First-principles data

| formula | system | functional | remark | O-Mo bond length (min) [angstrom] | longest O-Mo bond distance [angstrom] | O–Hf bond length to the adsorbate [angstrom] |
|---|---|---|---|---|---|---|
| Mo(110)-(2×1) with 0.5 ML of O in threefold hollow sites | surface O atom (bonded to 3 Mo, and to Hf of the adsorbate; 0.3 Å above the adsorbate-free surface's top heavy atom) beside reacted Hf(MeCp)2Me(OMe) (split into C13H17HfO (on Mo and O) and CH3 (on Mo)), coverage 0.55 × 10¹⁴ cm⁻² | r2SCAN+rVV10 | other products may be lower | 2.17 | 2.22 | 2.10 |